Simulation summary

Dy2CrO6 (C2/c) was studied in r2SCAN (remark: 4f levels left out), where its computed band gap equals 2.00 eV.
MnAl₂O₅ (No. 63) was studied in HSE06, where its computed band gap equals 2.69 eV.
Within HSEsol, Pb₃₁Se₃₂S (No. 12) is found to have a computed band gap of 0.43 eV.
Cs2VSe3 (C2/m) was studied in HSE06, where its computed band gap equals 2.28 eV.
TmTe₂ (No. 58) was studied in HSE06 (remark: 4f levels left out), where its computed band gap equals 0.67 eV.
Within r2SCAN, TaFeRuAl (No. 216) is found to have a computed band gap of 0.49 eV.
Within r2SCAN, Fe₂ReSi (No. 139) is found to have a computed band gap of 0.00 eV.
Within r2SCAN, Fe₇NiAuB₈ (No. 59) is found to have a computed band gap of 0.00 eV.
Within r2SCAN, BiV₃O₉ (No. 20) is found to have a computed band gap of 2.87 eV.
Ba5Ti3O10(O2) (P4/nmm) was studied in HSE06, where its computed band gap equals 3.29 eV.
Within G0W0 with spin-orbit coupling, RaSnO3 (Pm-3m) is found to have a computed band gap of 2.38 eV.
Within HSE06, BeSc₂GeS₆ (No. 14) is found to have a computed band gap of 2.60 eV.
AgInOF₂ (No. 62) was studied in HSE06, where its computed band gap equals 1.80 eV.
Ca₄Fe₁₄O₂₅ (No. 155) was studied in r2SCANh, where its computed band gap equals 1.92 eV.
SrZnAsF (No. 129) was studied in HSE06, where its computed band gap equals 1.49 eV.
Within r2SCAN, CsScIr5Si2 (P4/mmm) is found to have a computed band gap of 0.00 eV.